Compound, System, Functional, Shortest bond from adsorbate C to surface Ru [Å], Longest Ru-C bond length within the adsorbate [Å], Longest C-C bond length within the adsorbate [Å], C-H bond length within the adsorbate [Å]
Ru(dmpd)2 adsorbed on Ru(0001) precovered with 5.0 O per nm², "1.59 nm² cell, dmpd: 2,4-dimethylpentadienyl", rev-vdW-DF2, 2.19, 2.53, 1.52, 1.15